Calculated properties

TaCo<sub>5</sub>Al<sub>4</sub> (space group P4/mmm, No. 123), (101) surface, 8.2 Å thick layer; GGA-PBEsol; surface energy: 3.07 J/m²
YZr<sub>5</sub>N<sub>6</sub> (space group C2/m, No. 12), (010) surface, 4.9 Å thick layer; GGA-PBEsol; surface energy: 3.22 J/m²
MoRuCoAl<sub>9</sub> (space group R3, No. 146), Ni substitutional on Co (NiCo), 1 in every 4 substituted; r²SCAN (remark: doubtful); net spin moment of the cell: 3.977 μB
NbWO5 (space group P4/nmm); r²SCAN+rVV10; density of states within about 0.4 eV of the Fermi level: 0.286 states/eV per atom
laitakarite (Bi<sub>4</sub>Se<sub>2</sub>S), neutral Bi antisite on the Se site (BiSe), pure-element reservoirs, 28-atom supercell; r²SCAN (remark: doubtful: it includes the strain energy of another functional's geometry); formation energy: 1.03 eV
ordered LaRh<sub>2</sub>Ge<sub>1.5</sub>Si<sub>0.5</sub> (space group P-4m2, No. 115), Ag substitutional on Rh (AgRh) (site 1 of 3), 1 in every 16 substituted; r²SCAN; density of states within about 0.4 eV of the Fermi level: 0.600 states/eV per atom
Sc<sub>6</sub>Ru<sub>5</sub>Fe (space group C2/m, No. 12), Pd substitutional on Ru (PdRu) (site 1 of 3), 1 in every 10 substituted; GGA-PBEsol; substitution energy: -1.15 eV
ZrSn4S7Se3 (space group P3m1); r²SCAN; calculated widest gap near the Fermi level: 0.889 eV; calculated gap between filled and empty levels: 0.889 eV
Sr<sub>2</sub>Ni<sub>4</sub>Ga<sub>3</sub>Sn (space group C222, No. 21), Zn substitutional on Ni (ZnNi) (site 2 of 3), 1 in every 12 substituted; MS-B86bl (remark: doubtful: it includes the strain energy of another functional's geometry); substitution energy: 0.19 eV
La<sub>2</sub>MoO<sub>6</sub> (space group I4<sub>1</sub>/acd, No. 142), P substitutional on O (PO) (4-fold site), 1 in every 24 substituted; LDA (remark: doubtful); net spin moment of the cell: 0.000 μB; largest spin moment on one atom: 0.000 μB
Li<sub>2</sub>BaSiTe<sub>4</sub> (space group I-42m, No. 121), (100) surface, 7.5 Å thick layer; HSEsol; calculated smallest direct gap: 2.438 eV
ordered Ba<sub>0.5</sub>Sr<sub>1.5</sub>CuO<sub>3</sub> (space group C2, No. 5); r²SCAN; mean distance from Ba to its 7 nearest neighbours: 2.671 Å; mean distance from Sr to its 7 nearest neighbours: 2.630 Å
ordered ZnS<sub>0.4</sub>Se<sub>0.2</sub>Te<sub>0.4</sub> (space group I-4m2, No. 119), neutral S-site vacancy (VS), supercell size: 30 atoms; HSE; mean outward shift of the defect site's first shell of neighbours: 0.060 Å; largest shift of a host atom: 0.787 Å
Ba<sub>2</sub>LaTi<sub>2</sub>O<sub>7</sub> (space group I4/mmm, No. 139), neutral C in an interstitial position (C<sub>i</sub>), pure-element reservoirs, 24-atom supercell; MACE-MPA-0 (machine-learned potential); formation energy: 3.59 eV
Hg5S3Se2 (space group C2), (100) surface, 9.5 Å film; WC; ionization energy: 5.57 eV
ordered In<sub>0.5</sub>GaAl<sub>0.5</sub>O<sub>3</sub> (space group R-3, No. 148), neutral Al interstitial (Al<sub>i</sub>), supercell size: 40 atoms; r²SCAN+rVV10; calculated widest gap near the Fermi level: 2.080 eV; calculated gap between filled and empty levels: 0.000 eV